1. CaAuBi [P63mc]: DFT-r2SCAN Seebeck coefficient without doping at 300 K on which both models of scattering agree 0 μV/K
2. rhombohedral NaGeBO₄ [R3c]: r2SCAN+rVV10 net magnetic moment 0.00 μB/atom
3. monoclinic Ta₃KTe₃ [P2₁/m]: r2SCAN+rVV10 volume 27.8 Å³/atom
4. orthorhombic AuKTe [Pmma]: DFT-r2SCAN static dielectric constant 10.3
5. tetragonal BiIr₂Hf₂As [P-4m2]: r2SCAN with spin-orbit coupling band gap by r2SCAN with spin-orbit coupling 0.00 eV, topological band gap by r2SCAN 0.00 eV
6. hexagonal Zr₂HfO [P6₃/mmc]: DFT-r2SCAN formation energy -1.38 eV/atom
7. Tl2ZrCl6 [P21/c]: r2SCAN+rVV10 volume 27.4 Å³/atom
8. orthorhombic KLiZnN₁₂ [I222]: DFT-r2SCAN calculated band gap 4.15 eV
9. orthorhombic Na₇H₂P₃O₁₂ [Pmn2₁]: PBEsol, for one domain at 0 K size of the longitudinal piezoelectric coefficient d along c 19.2 pC/N
10. BaAgCuGeSe4 [I-4]: DFT-HSE06 calculated least direct gap 1.59 eV
11. orthorhombic CrSeBr [Pmmn]: r2SCAN, averaged at 300 K mean hole mass 0.21 mₑ
12. trigonal Ti₂PoO₆ [P-31m]: a calculation of effective masses (r2SCAN on HSE06's structure, without spin-orbit coupling) hole mass in the lightest direction 0.45 mₑ, hole mass in the heaviest direction 0.62 mₑ, holes' distance to the next band at their edge 1.54 eV, electrons' least distance to the next band, among the states near their edge 0.39 eV, holes' least distance to the next band, among the states near their edge 1.44 eV
13. tetragonal RhAsO₄ [I4₁md]: DFT-r2SCAN net magnetic moment 0.00 μB/atom
14. tetragonal Al₂BaO₄ [I-4]: DFT-r2SCAN formation energy -3.27 eV/atom; vs measured: Al2BaO4 (hexagonal, P63): formation enthalpy -2324.2 kJ/mol (298 K)
15. monoclinic CsGe₂Br₅ [P2₁/m]: HSE06+D3 calculated band gap 2.73 eV
16. trigonal InBi₂PSe₃ [P3m1]: r2SCAN with spin-orbit coupling band gap with spin-orbit coupling in r2SCAN 0.23 eV
17. ZnF2 [Pa-3]: DFT-r2SCAN density 5.44 g/cm³, energy above competing phases 33 meV/atom, cohesive energy 3.63 eV/atom; vs measured: ZnF2 (P42/mnm): cohesive energy 3.63 eV per atom (heats of formation); ZnF2 (rutile, P42/mnm): density 4.95 g/cm³ (296 K, X-ray density)
18. LiBaBi [P63/mmc]: r2SCAN+rVV10 formation energy -1.03 eV/atom
19. rhombohedral Pb₂Cs₂Si₃O₉ [R3]: r2SCAN, of the electrons alone, at long wavelengths refractive index 1.688, birefringence 0.019
20. orthorhombic ScHgCsTe₃ [Cmcm]: DFT-r2SCAN formation energy -1.05 eV/atom
21. monoclinic Mo₂CuK₃O₈ [C2/c], compare: mixture: DFT-PBEsol volume in PBEsol 16.75 Å³ per atom, formation energy in PBEsol -1.889 eV per atom
22. rhombohedral SnPtS [R3]: r2SCAN with independent particles and vdW-DF3-opt2's gap, where absorption reaches 1 per μm (remark: by direct transitions alone, 0.32 eV above the indirect gap) photon energy at which absorption reaches 1 per μm 1.01 eV
23. hexagonal NbNaN₂ [P6₃/mmc]: r2SCAN+rVV10 volume 11.9 Å³/atom
24. tetragonal Ni₂YB₂C [I4/mmm]: DFT-r2SCAN formation energy -0.56 eV/atom